Computed values

Calculations on Al(C2H5)3F on the mixed aluminum/rhodium-terminated RhAl (110) surface with rev-vdW-DF2 (remark: a bond is so stretched that an adsorbate may be little more than its pieces) yield a Al-F bond length within the adsorbate of 1.86 Å.